Simulation summary

Tl3BeCl5 (I4/mcm) / r2SCAN+rVV10 / Tl 6s PDOS per atom integrated over occupied states: 1.9 / band center ε_6s − E_VBM of occupied Tl states: -2.99 eV / Tl 6p PDOS per atom integrated over occupied states: 0.7 / Cl 3p PDOS per atom integrated over occupied states: 5.4 / band center ε_3p − E_VBM of occupied Cl states: -2.08 eV
Sr2MgPd3Sb4 (P-4m2) / r2SCAN (remark: metallic, and in good metals electrons carry most of the heat) / B/G ratio: 3.29 / P-wave velocity V_P: 3.82 km/s / shear wave velocity: 1.78 km/s / mean acoustic wave velocity: 2.00 km/s / Debye temp.: 206 K / amorphous limit of the lattice thermal conductivity: 0.49 W m-1 K-1
ScRhCuIn (F-43m) / r2SCAN / closest Rh–In contact distance: 2.77 angstrom / closest Sc–Cu contact distance: 2.77 angstrom / closest Sc–Rh contact distance: 2.77 angstrom
RbMnZrS3 (Cmcm) / r2SCAN / computed E_CBM − E_VBM in the gapped spin channel: 1.16 eV
MoCoP (P-62m) / r2SCAN / average Bader charge of Mo: 0.82 e / average Bader charge of Co: -0.01 e / average Bader charge of P: -0.81 e
Mn12O7F17 (P1) / HSE06 / computed direct band gap: 1.34 eV
CrUS3 (Pnma) / r2SCAN / magnetic polarization J: 0.71 T / spin polarization at E_F: 100 %
ScMgRh4Ga2 (P4/mmm) / r2SCAN / 3d-projected local density of states at the Fermi level per eV per scandium atom: 0.18 / 4d-projected local density of states at the Fermi level per eV per rhodium atom: 0.26 / 4s-projected local density of states at the Fermi level per eV per gallium atom: 0.032 / 4p-projected local density of states at the Fermi level per eV per gallium atom: 0.14
Ca7Mg3 (C2/m) / r2SCAN / σ_abs/V for a small spherical nanoparticle in water at λ = 400–700 nm: 61 μm²/μm³ / σ_abs/V for a small spherical nanoparticle in water at λ = 700–1350 nm: 4.5 μm²/μm³
Cs2RbZnF6 (Fm-3m) / r2SCAN / ε_1 at 633 nm: 2.2 / ε_2 at 633 nm: 0.02
Ag3GaAl6 (P-3m1) / r2SCAN / average Bader charge of Ag: -0.70 e / average Bader charge of Ga: -0.40 e / average Bader charge of Al: 0.42 e
Ac(NO3)2Br (C2/c) / r2SCAN / electron mass parallel to the b-axis: 8.2 m_0 / conduction-band effective mass at 10° from [10−1]: 16 m_0 / conduction-band effective mass at 9° from [101]: 32 m_0
ErHP4O12 (P21/c) / r2SCAN / CBM effective mass: 0.55 m_0
RuIrB2 (P-6m2) / r2SCAN / density of states at the Fermi level with spin-orbit coupling: 0.31 per eV per atom / cohesive energy with SOC: 6.51 eV atom⁻¹
Ho5Ir4Si10 (P4/mbm) / r2SCAN (remark: 4f levels left out) / computed E_gap with SO coupling: 0.00 eV
Y3Pd2Ga3Ge (P-62m) / r2SCAN / σ_abs/V for a small spherical nanoparticle in water at λ = 400–700 nm: 15 μm²/μm³ / σ_abs/V for a small spherical nanoparticle in water at λ = 700–1350 nm: 3.7 μm²/μm³